alpha-Al2O3 [R-3c, no. 167], point defect Mg(Al), spin-1/2 center with charge 0 and roughly C1 symmetry
functional: PBEsol on HSE06 geometries
net spin on all the Al atoms: -0.01 electrons
net spin on all the Mg atoms: 0.00 electrons
net spin on all the O atoms: 1.00 electrons

w-AlN, (H(i) + N(i)) complex, q = -1, S = 1/2, approximate Cs symmetry
functional: DD-PBE0 on HSE06 geometries
remark: this charge is never the stable one
net spin on all the Al atoms: 0.04 electrons
net spin on all the H atoms: 0.06 electrons
net spin on all the N atoms: 0.90 electrons